Computed values

[r2SCAN+rVV10 shifted to the HSE06 gap] RbInGa₂Cl₈ in P3̄: optical absorption edge at 1 μm⁻¹ (direct transitions only) = 4.54 eV, computed optical absorption onset relative to Eg = 0.02 eV, optical absorption edge at 10 μm⁻¹ (direct transitions only) = 4.84 eV, direct absorption coefficient at 589 nm = 0.00 per μm, ideal solar conversion efficiency of a 0.5 micron thick PV cell without phonon-assisted absorption = 0.0 %
[r2SCAN+rVV10 shifted to the HSE06 gap] C₆H₆Cl₂KNO₃S in P2₁/c: optical absorption edge at 1 μm⁻¹ (direct transitions only) = 4.49 eV, computed optical absorption onset relative to Eg = 0.09 eV, optical absorption edge at 10 μm⁻¹ (direct transitions only) = 4.69 eV, direct absorption coefficient at 589 nm = 0.00 per μm, ideal solar conversion efficiency of a 0.5 micron thick PV cell without phonon-assisted absorption = 0.0 %